Relaxed structures from a DFT study of Cl on C's site at the Si core of the basal 30° Shockley partial in SiC (P63mc)

They can include metastable forms and reference structures, such as a clean host or a free molecule. Learned potentials proposed many of the starting structures, and made any amorphous part.

The defect in the dipole's cell (C447ClSi448, charge +1), relaxed in r2SCAN:
896
Lattice="19.1785 -20.1684 -0.681 18.2296 20.1684 0.7312 0 0 12.3107" pbc="T T T"
Si 11.865 0.264 0.044
C 15.389 -0.329 0.083
C 17.272 -17.957 0.193
Si 20.836 -17.335 0.197
C 20.894 -5.36 0.245
Si 19.093 -4.732 0.229
C 19.034 -2.835 0.156
C 24.434 -2.803 0.216
Si 15.481 -2.217 0.188
Si 20.779 -2.191 0.153
Si 26.222 -2.122 0.229
C 15.553 -15.435 0.286
C 20.887 -15.445 0.25
Si 19.114 -14.812 0.261
C 19.14 -12.917 0.291
C 24.502 -12.932 0.317
Si 15.584 -12.288 0.325
Si 20.924 -12.298 0.293
C 15.591 -10.405 0.324
C 20.93 -10.406 0.304
Si 17.366 -9.775 0.302
Si 22.71 -9.781 0.333
C 17.359 -7.882 0.283
C 22.699 -7.877 0.335
Si 15.578 -7.261 0.297
Si 20.908 -7.255 0.289
C 15.559 -5.376 0.269
Si 13.777 -4.755 0.309
Si 24.476 -4.711 0.307
C 13.735 -2.862 0.272
Si 10.247 -2.318 0.335
C 13.806 -12.903 0.364
C 10.257 -10.389 0.426
C 26.29 -10.41 0.391
Si 12.036 -9.773 0.375
C 12.033 -7.892 0.355
Si 10.252 -7.284 0.416
Si 26.289 -7.224 0.403
C 10.248 -5.413 0.42
C 26.283 -5.296 0.368
Si 28.074 -9.777 0.456
C 28.069 -7.858 0.482
Si 8.478 -4.784 0.494
C 8.485 -2.907 0.534
C 31.679 -5.353 0.602
Si 29.907 -4.704 0.558
C 29.959 -2.806 0.626
Si 8.666 0.246 0.591
C 3.221 -2.845 0.666
Si 4.999 -2.222 0.65
Si 31.774 -2.19 0.703
C 5.074 -0.328 0.749
C 31.888 -0.296 0.841
Si 3.326 0.311 0.778
Si 35.427 0.321 0.84
Si 30.154 0.35 0.918
C 3.426 2.201 0.875
Si 7.051 2.784 0.939
C 8.847 2.113 0.989
C 30.205 2.245 1.027
Si 33.744 2.847 0.963
C 7.09 4.682 0.997
Si 5.304 5.332 0.966
Si 7.113 7.851 1.044
Si 28.483 2.977 1.143
Si 10.698 5.293 1.123
Si 32.019 5.377 1.07
C 10.691 7.209 1.126
C 28.492 4.829 1.162
Si 26.711 5.425 1.239
C 26.709 7.3 1.23
Si 12.474 7.85 1.207
Si 28.488 7.908 1.171
C 12.466 9.752 1.219
Si 24.927 10.402 1.226
C 24.929 12.282 1.222
C 24.996 2.256 1.315
C 12.496 4.683 1.258
C 23.183 4.763 1.317
Si 16.075 5.351 1.326
Si 21.402 5.381 1.339
C 16.052 7.248 1.283
C 21.384 7.27 1.307
Si 17.828 7.879 1.303
Si 23.154 7.902 1.282
C 17.819 9.767 1.292
C 23.15 9.78 1.264
Si 14.252 10.388 1.263
Si 19.598 10.401 1.291
C 14.256 12.29 1.284
C 19.605 12.294 1.299
Si 12.479 12.919 1.253
Si 17.831 12.915 1.309
Si 23.16 12.91 1.269
C 17.856 14.805 1.341
C 23.175 14.792 1.3
Si 16.087 15.438 1.342
Si 21.412 15.431 1.337
C 14.337 2.191 1.419
C 19.699 2.223 1.421
Si 12.521 2.785 1.352
Si 17.91 2.842 1.422
Si 23.22 2.881 1.371
C 17.863 4.73 1.355
C 16.138 17.333 1.405
Si 17.929 17.963 1.42
C 23.337 -0.293 1.522
Si 19.791 0.33 1.535
Si 25.07 0.361 1.451
C 18.006 19.858 1.497
C 18.049 -0.319 1.568
Si 14.445 0.299 1.596
C 19.932 -17.96 1.722
Si 18.17 -17.329 1.74
C 16.38 -2.847 1.726
C 21.72 -2.823 1.687
Si 18.128 -2.206 1.684
Si 23.487 -2.173 1.746
C 12.658 -0.351 1.691
C 18.216 -15.441 1.794
Si 16.448 -14.806 1.824
Si 21.793 -14.82 1.799
C 21.819 -12.92 1.83
Si 18.25 -12.294 1.835
C 18.257 -10.406 1.84
Si 20.034 -9.777 1.839
C 14.693 -7.881 1.845
C 20.025 -7.883 1.824
Si 18.241 -7.257 1.816
C 18.22 -5.369 1.777
C 23.578 -5.336 1.833
Si 16.433 -4.739 1.79
Si 21.772 -4.723 1.782
C 27.205 -2.719 1.83
Si 12.822 -2.234 1.804
C 16.47 -12.914 1.854
Si 12.924 -12.273 1.913
Si 23.607 -12.303 1.854
C 12.927 -10.397 1.905
C 23.611 -10.404 1.874
Si 14.701 -9.771 1.866
Si 25.394 -9.768 1.919
C 25.388 -7.85 1.927
Si 12.912 -7.265 1.882
Si 23.596 -7.237 1.875
C 12.892 -5.38 1.865
Si 11.111 -4.758 1.942
Si 27.195 -4.654 1.922
C 11.063 -2.832 1.948
Si 9.364 -9.772 1.973
C 9.363 -7.897 1.96
Si 7.59 -7.275 2.021
Si 28.97 -7.228 2.042
C 7.598 -5.4 2.044
C 28.977 -5.318 2.059
Si 5.839 -4.75 2.105
Si 7.665 -2.26 2.116
Si 32.59 -4.724 2.166
C 5.876 -2.856 2.163
C 32.642 -2.826 2.237
Si 2.351 -2.209 2.217
Si 29.06 -2.154 2.159
C 7.826 -0.368 2.194
Si 34.442 -2.201 2.272
C 2.421 -0.315 2.294
Si 0.671 0.318 2.318
Si 6.026 0.285 2.277
C 34.526 -0.306 2.368
Si 32.771 0.332 2.406
Si 27.64 0.554 2.354
C 6.125 2.173 2.445
Si 4.345 2.816 2.431
C 29.279 -0.291 2.459
C 32.848 2.22 2.497
C 4.395 4.71 2.489
Si 9.78 2.724 2.619
Si 31.097 2.865 2.567
C 9.791 4.644 2.626
C 31.127 4.752 2.614
Si 8.002 5.304 2.561
C 8.009 7.218 2.588
C 27.621 2.372 2.704
Si 29.372 5.422 2.693
C 29.377 7.297 2.702
Si 9.794 7.844 2.655
C 9.788 9.753 2.683
Si 11.572 10.389 2.748
Si 25.851 2.926 2.826
C 25.828 4.796 2.795
Si 13.394 5.328 2.799
Si 24.054 5.406 2.842
C 13.375 7.231 2.761
C 18.72 7.26 2.848
C 24.044 7.288 2.818
Si 15.155 7.866 2.81
Si 20.493 7.889 2.844
Si 25.818 7.908 2.775
C 15.145 9.759 2.807
C 20.486 9.773 2.828
C 25.816 9.78 2.757
Si 16.928 10.395 2.829
Si 22.263 10.405 2.808
C 11.571 12.299 2.776
C 16.934 12.292 2.843
C 22.269 12.292 2.81
Si 15.157 12.914 2.833
Si 20.497 12.916 2.839
C 11.605 2.135 2.895
C 22.346 2.249 2.916
Si 15.234 2.825 2.947
Si 20.567 2.862 2.945
C 15.189 4.715 2.865
C 20.524 4.747 2.888
Si 18.742 5.367 2.887
C 15.182 14.807 2.865
C 20.519 14.802 2.871
Si 18.753 15.436 2.889
C 18.799 17.329 2.948
C 26.06 -0.243 2.995
Si 22.434 0.361 3.034
C 17.031 2.209 2.97
C 15.395 -0.333 3.126
C 20.69 -0.306 3.084
Si 17.138 0.313 3.083
C 19.028 -2.834 3.226
Si 20.786 -2.202 3.198
C 17.272 -17.957 3.27
Si 20.838 -17.336 3.272
C 20.888 -15.445 3.328
Si 19.114 -14.812 3.338
C 15.56 -5.377 3.344
C 20.887 -5.375 3.314
Si 19.096 -4.73 3.305
C 13.735 -2.867 3.329
C 24.433 -2.773 3.29
Si 15.48 -2.221 3.254
Si 26.222 -2.113 3.299
Si 11.789 0.254 3.293
C 15.554 -15.434 3.363
C 13.807 -12.903 3.441
C 19.141 -12.916 3.369
C 24.501 -12.928 3.394
Si 15.585 -12.288 3.401
Si 20.925 -12.296 3.37
C 15.592 -10.404 3.399
C 20.931 -10.403 3.381
Si 17.367 -9.774 3.379
Si 22.712 -9.772 3.405
C 12.033 -7.892 3.432
C 17.36 -7.881 3.36
C 22.703 -7.87 3.401
Si 15.58 -7.261 3.375
Si 20.91 -7.258 3.36
C 26.28 -5.297 3.446
Si 13.779 -4.757 3.382
Si 24.472 -4.675 3.377
C 10.257 -10.387 3.504
C 26.289 -10.407 3.466
Si 12.036 -9.773 3.451
Si 28.072 -9.773 3.532
Si 10.252 -7.286 3.484
Si 26.286 -7.213 3.477
C 10.247 -5.416 3.49
C 28.067 -7.856 3.56
Si 8.476 -4.79 3.583
Si 29.901 -4.701 3.634
C 8.473 -2.917 3.645
Si 10.227 -2.317 3.596
C 31.676 -5.351 3.68
C 3.222 -2.845 3.738
C 29.942 -2.804 3.702
Si 5.001 -2.222 3.719
Si 31.758 -2.186 3.78
C 5.083 -0.328 3.792
Si 3.331 0.31 3.835
Si 8.592 0.261 3.84
C 31.865 -0.293 3.936
Si 35.429 0.322 3.918
C 3.428 2.2 3.949
Si 30.11 0.357 4.008
Si 7.036 2.799 4.023
Si 33.744 2.848 4.039
Si 5.3 5.337 4.044
C 8.812 2.137 4.085
C 30.207 2.242 4.11
C 7.082 4.692 4.076
Si 32.02 5.377 4.146
Si 7.112 7.854 4.121
C 10.216 -0.507 4.158
Si 28.478 2.934 4.226
C 28.487 4.806 4.243
Si 10.7 5.294 4.197
C 10.691 7.21 4.201
Si 28.487 7.91 4.249
C 12.502 4.688 4.329
Si 26.713 5.421 4.316
C 26.71 7.298 4.307
Si 12.474 7.85 4.284
C 12.466 9.752 4.295
C 23.15 9.78 4.342
Si 14.251 10.388 4.34
Si 24.927 10.403 4.303
C 24.93 12.283 4.298
Si 12.477 12.92 4.329
Si 23.16 12.91 4.344
C 24.997 2.274 4.389
Si 12.535 2.795 4.424
Si 23.214 2.877 4.442
C 17.86 4.73 4.433
C 23.182 4.764 4.393
Si 16.073 5.351 4.404
Si 21.402 5.381 4.416
C 16.051 7.247 4.361
C 21.383 7.271 4.384
Si 17.827 7.879 4.381
Si 23.154 7.901 4.359
C 17.818 9.767 4.37
Si 19.598 10.401 4.369
C 14.255 12.291 4.361
C 19.605 12.293 4.377
Si 17.831 12.915 4.387
C 17.856 14.804 4.419
C 23.175 14.793 4.373
Si 16.088 15.437 4.419
Si 21.412 15.431 4.412
C 23.36 -0.245 4.542
Si 25.102 0.386 4.49
C 14.355 2.192 4.492
C 19.695 2.228 4.494
Si 17.909 2.842 4.499
C 16.14 17.333 4.481
Si 17.929 17.963 4.497
C 18.028 -0.317 4.644
Si 19.778 0.335 4.604
C 18.007 19.858 4.576
C 21.682 -2.859 4.706
C 12.844 -0.367 4.748
Si 14.532 0.298 4.659
C 19.935 -17.961 4.799
Si 18.17 -17.331 4.818
Si 21.769 -4.727 4.839
C 16.37 -2.842 4.803
Si 18.127 -2.206 4.756
Si 23.421 -2.123 4.804
C 18.216 -15.441 4.872
Si 16.447 -14.806 4.902
Si 21.79 -14.816 4.877
C 16.47 -12.913 4.932
C 21.817 -12.918 4.908
Si 18.25 -12.293 4.912
Si 23.606 -12.302 4.93
C 18.257 -10.405 4.918
C 23.611 -10.403 4.949
Si 14.706 -9.776 4.944
Si 20.034 -9.775 4.917
C 14.705 -7.894 4.923
C 20.026 -7.879 4.902
Si 18.242 -7.253 4.893
Si 23.596 -7.236 4.939
C 12.927 -5.418 4.943
C 18.22 -5.365 4.856
C 23.578 -5.342 4.909
Si 16.432 -4.735 4.868
C 27.205 -2.731 4.911
Si 12.87 -2.261 4.879
Si 12.925 -12.272 4.99
C 12.929 -10.395 4.983
Si 25.394 -9.768 4.995
C 9.365 -7.89 5.039
C 25.388 -7.852 5.004
Si 12.929 -7.285 4.959
Si 11.152 -4.837 5.016
Si 27.195 -4.659 4.99
C 11.165 -3.008 5.019
Si 9.366 -9.768 5.052
Si 7.588 -7.277 5.1
Si 28.971 -7.231 5.116
C 7.59 -5.405 5.124
C 28.978 -5.324 5.137
Si 5.829 -4.756 5.183
Si 32.591 -4.725 5.24
C 5.843 -2.87 5.243
Si 7.602 -2.252 5.198
Si 29.029 -2.145 5.227
C 32.647 -2.829 5.305
Si 2.358 -2.209 5.294
Si 34.444 -2.201 5.345
C 7.614 -0.358 5.295
C 2.44 -0.314 5.371
C 34.533 -0.306 5.442
Si 0.679 0.316 5.395
Si 5.929 0.301 5.368
C 29.167 -0.261 5.519
Si 32.783 0.334 5.472
C 6.101 2.187 5.525
Si 4.334 2.828 5.511
C 32.852 2.222 5.574
Si 31.102 2.868 5.638
C 4.388 4.718 5.567
Si 8.003 5.305 5.637
Si 9.799 2.737 5.686
C 9.797 4.651 5.702
C 31.128 4.754 5.69
C 8.009 7.218 5.664
Si 9.795 7.843 5.731
C 27.593 2.376 5.775
Si 29.374 5.426 5.761
C 13.374 7.229 5.839
C 29.378 7.3 5.776
C 9.789 9.752 5.759
C 25.817 9.782 5.834
Si 11.573 10.388 5.825
C 10.243 -0.516 5.898
Si 25.839 2.94 5.895
C 15.188 4.714 5.946
C 25.823 4.805 5.876
Si 13.392 5.325 5.879
Si 24.049 5.406 5.918
C 18.72 7.26 5.926
C 24.042 7.288 5.896
Si 15.154 7.865 5.888
Si 20.493 7.888 5.922
Si 25.817 7.908 5.852
C 15.145 9.759 5.885
C 20.487 9.773 5.906
Si 16.927 10.394 5.906
Si 22.263 10.405 5.886
C 11.572 12.298 5.853
C 16.934 12.291 5.92
C 22.27 12.293 5.888
Si 15.158 12.913 5.91
Si 20.498 12.916 5.916
C 15.183 14.806 5.942
C 20.52 14.803 5.948
C 11.636 2.154 5.954
C 22.348 2.243 5.988
Si 15.233 2.824 6.028
Si 20.575 2.857 6.018
C 20.524 4.745 5.966
Si 18.743 5.366 5.964
Si 18.754 15.436 5.967
C 18.802 17.331 6.025
C 20.675 -0.284 6.146
C 25.945 -0.282 6.051
Si 22.442 0.324 6.085
Si 27.593 0.559 6.132
C 17.033 2.209 6.053
Si 20.823 -2.174 6.236
C 15.391 -0.329 6.239
Si 11.866 0.264 6.2
Si 17.14 0.314 6.18
C 17.272 -17.957 6.348
C 19.037 -2.824 6.296
C 24.484 -2.839 6.342
Si 15.486 -2.218 6.345
Si 20.836 -17.335 6.352
C 15.553 -15.434 6.441
C 20.887 -15.444 6.405
Si 19.114 -14.812 6.416
C 19.14 -12.916 6.446
Si 20.924 -12.297 6.448
C 17.361 -7.88 6.439
Si 20.91 -7.25 6.437
C 15.561 -5.375 6.425
C 20.896 -5.362 6.397
Si 19.1 -4.716 6.379
Si 24.487 -4.703 6.44
C 13.738 -2.862 6.429
Si 26.204 -2.133 6.354
C 13.806 -12.903 6.519
C 24.502 -12.932 6.471
Si 15.585 -12.288 6.48
C 15.592 -10.404 6.48
C 20.93 -10.404 6.459
C 26.29 -10.41 6.542
Si 12.037 -9.773 6.53
Si 17.367 -9.773 6.457
Si 22.71 -9.779 6.478
C 12.033 -7.892 6.51
C 22.7 -7.875 6.47
Si 15.58 -7.26 6.453
Si 26.294 -7.227 6.549
C 26.291 -5.312 6.525
Si 13.779 -4.755 6.465
Si 10.248 -2.318 6.491
C 10.257 -10.389 6.581
Si 28.075 -9.778 6.609
C 28.073 -7.864 6.638
Si 10.252 -7.284 6.571
C 10.249 -5.413 6.575
Si 8.479 -4.784 6.65
Si 29.907 -4.705 6.702
C 8.485 -2.906 6.69
Si 8.666 0.246 6.746
C 31.679 -5.353 6.757
C 3.221 -2.845 6.822
C 29.962 -2.806 6.756
Si 4.999 -2.222 6.806
Si 31.776 -2.19 6.845
C 5.074 -0.328 6.904
Si 3.326 0.311 6.933
C 31.888 -0.296 6.993
Si 35.427 0.322 6.994
C 3.425 2.201 7.03
Si 30.157 0.353 7.058
C 8.847 2.113 7.144
Si 7.051 2.784 7.094
Si 33.743 2.847 7.117
Si 5.304 5.332 7.121
Si 23.12 -1.926 7.192
C 30.206 2.247 7.18
C 7.09 4.682 7.152
Si 32.019 5.377 7.224
Si 7.113 7.851 7.197
Si 28.486 2.983 7.29
C 28.492 4.833 7.316
Si 10.698 5.293 7.277
C 10.691 7.209 7.28
Si 28.488 7.908 7.327
C 12.497 4.683 7.413
Si 26.71 5.428 7.394
C 16.052 7.247 7.438
C 26.709 7.301 7.386
Si 12.474 7.85 7.362
Si 23.153 7.901 7.437
C 12.467 9.752 7.372
C 17.819 9.767 7.447
C 23.15 9.779 7.42
Si 14.252 10.388 7.418
Si 19.598 10.401 7.447
Si 24.927 10.402 7.382
C 14.257 12.29 7.439
C 24.929 12.282 7.377
Si 12.48 12.918 7.405
Si 23.159 12.91 7.424
C 25.006 2.263 7.47
Si 12.523 2.785 7.507
Si 23.214 2.863 7.512
C 17.863 4.73 7.511
C 23.182 4.754 7.474
Si 16.075 5.351 7.481
Si 21.402 5.377 7.493
C 21.384 7.268 7.463
Si 17.828 7.879 7.458
C 19.605 12.294 7.455
Si 17.831 12.915 7.464
C 17.856 14.805 7.496
C 23.175 14.792 7.456
Si 16.087 15.438 7.496
Si 21.412 15.431 7.493
Si 25.08 0.372 7.59
C 14.339 2.19 7.575
C 19.704 2.227 7.578
Si 17.914 2.842 7.577
C 16.138 17.333 7.558
Si 17.928 17.963 7.574
C 18.053 -0.317 7.727
C 23.349 -0.188 7.697
Si 19.796 0.334 7.673
C 18.006 19.858 7.652
C 21.662 -2.849 7.846
Si 18.147 -2.206 7.827
C 12.66 -0.351 7.847
Si 14.448 0.299 7.752
C 19.932 -17.96 7.877
Si 18.169 -17.33 7.896
C 18.216 -15.441 7.949
C 18.225 -5.363 7.932
Si 16.438 -4.736 7.945
Si 21.764 -4.721 7.931
C 16.39 -2.844 7.884
Si 16.448 -14.805 7.979
Si 21.792 -14.821 7.954
C 16.471 -12.914 8.01
C 21.818 -12.921 7.985
Si 18.251 -12.293 7.99
Si 23.606 -12.305 8.007
C 18.259 -10.404 7.995
C 23.609 -10.405 8.026
Si 14.702 -9.771 8.021
Si 20.036 -9.774 7.994
C 14.694 -7.881 8.001
C 20.029 -7.876 7.981
Si 12.912 -7.265 8.037
Si 18.244 -7.252 7.97
Si 23.588 -7.283 8.008
C 12.893 -5.379 8.02
C 23.58 -5.363 7.981
C 27.249 -2.732 7.975
Si 12.825 -2.234 7.96
Si 12.925 -12.273 8.068
C 12.928 -10.397 8.061
Si 9.364 -9.772 8.129
Si 25.396 -9.782 8.071
C 9.362 -7.898 8.116
C 25.391 -7.864 8.08
Si 11.112 -4.758 8.097
Si 27.21 -4.673 8.059
C 11.065 -2.832 8.104
Si 7.589 -7.275 8.176
Si 28.978 -7.236 8.191
C 7.598 -5.4 8.199
C 28.984 -5.323 8.216
Si 5.839 -4.75 8.26
Si 32.591 -4.724 8.319
C 5.876 -2.856 8.319
Si 7.664 -2.26 8.271
Si 29.127 -2.156 8.298
C 7.826 -0.368 8.35
C 32.642 -2.826 8.387
Si 2.351 -2.209 8.372
Si 34.443 -2.201 8.425
C 2.421 -0.315 8.45
Si 6.026 0.285 8.432
C 34.526 -0.306 8.523
Si 0.67 0.318 8.473
Si 27.667 0.584 8.484
C 29.29 -0.287 8.611
Si 32.772 0.332 8.559
C 6.125 2.173 8.6
Si 4.345 2.816 8.586
C 4.394 4.71 8.644
C 32.848 2.22 8.652
Si 31.098 2.866 8.722
Si 8.002 5.303 8.715
C 8.009 7.217 8.742
Si 9.78 2.724 8.774
C 9.791 4.644 8.781
C 31.127 4.752 8.769
Si 29.372 5.423 8.849
Si 9.795 7.841 8.809
C 9.791 9.748 8.837
C 27.626 2.383 8.86
C 13.375 7.23 8.916
C 29.377 7.298 8.858
Si 25.818 7.907 8.931
C 25.816 9.779 8.913
Si 11.575 10.386 8.903
C 11.576 12.296 8.931
C 11.605 2.135 9.05
Si 25.853 2.93 8.977
C 15.19 4.715 9.021
C 20.525 4.744 9.046
C 25.828 4.797 8.953
Si 13.395 5.328 8.954
Si 18.742 5.366 9.042
Si 24.053 5.402 8.995
C 18.72 7.259 9.004
C 24.043 7.285 8.974
Si 15.155 7.865 8.966
Si 20.493 7.887 8.999
C 15.145 9.759 8.963
C 20.486 9.773 8.984
Si 16.928 10.395 8.984
Si 22.263 10.405 8.963
C 16.934 12.291 8.998
C 22.269 12.292 8.966
Si 15.158 12.914 8.988
Si 20.497 12.916 8.994
C 15.183 14.807 9.02
C 20.518 14.802 9.026
Si 18.753 15.436 9.044
C 17.035 2.208 9.126
C 22.349 2.244 9.088
Si 15.236 2.825 9.102
Si 20.569 2.859 9.103
C 18.798 17.329 9.103
C 20.699 -0.305 9.241
C 26.089 -0.237 9.172
Si 17.143 0.313 9.238
Si 22.436 0.359 9.201
C 15.399 -0.333 9.284
C 17.272 -17.957 9.426
Si 20.837 -17.336 9.428
C 19.045 -2.831 9.393
Cl 24.482 -2.802 9.419
Si 15.486 -2.221 9.408
Si 20.799 -2.188 9.35
Si 11.789 0.254 9.448
C 15.554 -15.434 9.518
C 20.888 -15.445 9.483
Si 19.114 -14.812 9.493
C 19.14 -12.917 9.524
C 24.5 -12.929 9.549
Si 20.923 -12.298 9.525
C 20.929 -10.406 9.537
Si 17.367 -9.774 9.534
C 17.361 -7.88 9.514
Si 15.58 -7.261 9.53
Si 20.909 -7.256 9.52
C 15.561 -5.376 9.498
C 20.893 -5.36 9.48
Si 24.491 -5.039 9.538
Si 13.78 -4.757 9.537
Si 19.094 -4.726 9.461
C 13.739 -2.867 9.485
Si 26.639 -1.965 9.484
C 13.807 -12.903 9.596
Si 15.585 -12.288 9.556
C 15.592 -10.404 9.554
C 26.291 -10.412 9.622
Si 12.036 -9.773 9.606
Si 22.71 -9.784 9.56
C 12.033 -7.892 9.587
C 22.703 -7.879 9.558
Si 10.252 -7.286 9.639
Si 26.31 -7.274 9.632
C 10.247 -5.416 9.645
C 26.307 -5.335 9.603
C 10.257 -10.388 9.659
Si 28.08 -9.788 9.687
C 28.084 -7.872 9.715
Si 8.476 -4.79 9.738
C 31.68 -5.354 9.835
Si 29.91 -4.706 9.789
C 8.473 -2.917 9.8
Si 10.226 -2.317 9.751
C 3.221 -2.845 9.893
C 29.961 -2.805 9.864
Si 5.001 -2.222 9.875
Si 31.775 -2.186 9.938
C 5.083 -0.328 9.947
Si 3.33 0.31 9.99
Si 8.592 0.261 9.995
C 31.87 -0.293 10.092
Si 35.429 0.321 10.073
C 3.428 2.2 10.104
Si 30.119 0.36 10.166
C 8.812 2.137 10.24
Si 7.036 2.799 10.179
Si 33.744 2.847 10.195
C 7.082 4.692 10.232
Si 5.3 5.336 10.199
C 10.216 -0.507 10.313
C 30.209 2.243 10.266
Si 32.02 5.377 10.302
Si 7.113 7.848 10.276
Si 28.481 2.936 10.387
C 28.488 4.806 10.4
Si 10.7 5.293 10.352
C 10.691 7.209 10.357
Si 12.475 7.849 10.439
Si 28.488 7.91 10.405
C 24.997 2.261 10.543
C 12.502 4.688 10.484
Si 26.714 5.421 10.473
C 16.051 7.246 10.516
C 21.384 7.269 10.54
C 26.71 7.298 10.463
Si 17.827 7.878 10.536
Si 23.154 7.901 10.514
C 12.467 9.751 10.451
C 17.818 9.767 10.525
C 23.15 9.779 10.497
Si 14.252 10.387 10.496
Si 19.598 10.401 10.524
Si 24.927 10.403 10.458
C 14.257 12.289 10.517
C 19.605 12.293 10.533
C 24.93 12.283 10.454
Si 12.48 12.918 10.485
Si 17.831 12.915 10.542
Si 23.16 12.91 10.5
C 23.175 14.793 10.528
C 14.354 2.192 10.646
Si 12.535 2.795 10.579
Si 23.22 2.879 10.597
C 17.862 4.728 10.589
C 23.183 4.761 10.552
Si 16.074 5.349 10.559
Si 21.402 5.38 10.571
C 17.856 14.804 10.574
Si 16.087 15.437 10.575
Si 21.412 15.431 10.568
C 16.138 17.333 10.636
Si 25.121 0.382 10.672
C 19.699 2.22 10.657
Si 17.909 2.839 10.656
Si 17.929 17.963 10.652
C 18.006 19.858 10.731
C 18.036 -0.318 10.806
C 23.362 -0.278 10.754
Si 14.532 0.298 10.814
Si 19.786 0.327 10.762
C 21.712 -2.828 10.931
Si 18.13 -2.205 10.912
C 12.844 -0.366 10.903
C 19.935 -17.962 10.954
Si 18.17 -17.331 10.973
C 18.216 -15.441 11.027
Si 21.789 -14.817 11.032
Si 18.24 -7.255 11.049
C 18.219 -5.365 11.011
Si 16.43 -4.737 11.024
Si 21.764 -4.735 11.012
C 16.376 -2.842 10.963
Si 12.869 -2.261 11.033
Si 16.447 -14.806 11.058
C 16.47 -12.913 11.088
C 21.817 -12.919 11.063
Si 12.925 -12.272 11.145
Si 18.25 -12.293 11.068
Si 23.606 -12.306 11.087
C 12.929 -10.396 11.138
C 18.258 -10.404 11.073
C 23.61 -10.405 11.108
Si 14.706 -9.777 11.099
Si 20.035 -9.776 11.073
C 14.704 -7.894 11.078
C 20.027 -7.878 11.06
Si 12.928 -7.285 11.114
Si 23.588 -7.291 11.116
C 12.926 -5.419 11.097
C 23.575 -5.371 11.08
C 27.248 -2.728 11.093
Si 9.366 -9.768 11.207
Si 25.396 -9.782 11.155
C 9.365 -7.89 11.194
C 25.391 -7.864 11.162
Si 11.152 -4.837 11.171
Si 27.21 -4.677 11.159
C 11.164 -3.009 11.173
Si 23.341 -2.061 11.202
Si 7.588 -7.277 11.255
Si 28.977 -7.237 11.276
C 7.59 -5.405 11.279
C 28.982 -5.327 11.292
Si 5.829 -4.756 11.338
Si 32.593 -4.726 11.398
C 5.843 -2.87 11.398
Si 7.601 -2.252 11.353
Si 2.358 -2.209 11.45
Si 29.086 -2.142 11.412
C 7.614 -0.358 11.45
C 32.648 -2.829 11.468
Si 34.446 -2.201 11.503
C 2.44 -0.314 11.526
Si 5.929 0.301 11.524
C 34.533 -0.306 11.599
Si 0.678 0.316 11.55
Si 32.784 0.333 11.631
C 29.174 -0.261 11.676
C 6.101 2.187 11.681
C 32.852 2.221 11.73
Si 4.334 2.828 11.666
C 4.388 4.718 11.722
Si 9.799 2.737 11.842
Si 31.102 2.867 11.798
C 31.128 4.753 11.847
Si 8.003 5.304 11.793
C 8.009 7.217 11.821
C 27.593 2.372 11.933
C 9.797 4.651 11.858
Si 29.374 5.425 11.919
C 29.378 7.299 11.932
Si 9.795 7.841 11.889
C 9.791 9.749 11.918
C 25.822 4.8 12.03
Si 13.392 5.325 12.035
C 13.374 7.228 11.995
Si 15.154 7.865 12.044
Si 25.818 7.909 12.008
C 15.145 9.758 12.04
C 25.817 9.782 11.99
Si 11.575 10.386 11.982
Si 22.263 10.406 12.041
C 11.575 12.297 12.009
C 22.27 12.294 12.043
C 10.242 -0.516 12.052
C 11.636 2.154 12.109
Si 25.838 2.934 12.056
C 15.187 4.714 12.101
C 20.527 4.742 12.122
Si 18.743 5.365 12.119
Si 24.052 5.409 12.075
C 18.721 7.258 12.081
C 24.043 7.289 12.051
Si 20.494 7.889 12.077
C 20.487 9.773 12.061
Si 16.927 10.394 12.062
C 16.934 12.291 12.076
Si 15.158 12.913 12.066
Si 20.498 12.916 12.072
C 15.184 14.806 12.098
C 20.52 14.803 12.103
Si 18.754 15.436 12.122
C 25.952 -0.285 12.213
C 17.03 2.209 12.208
C 22.356 2.243 12.159
Si 15.231 2.824 12.183
Si 20.568 2.857 12.18
C 18.801 17.331 12.181
C 20.696 -0.305 12.318
Si 17.137 0.315 12.337
Si 22.435 0.366 12.293
Si 27.6 0.559 12.307
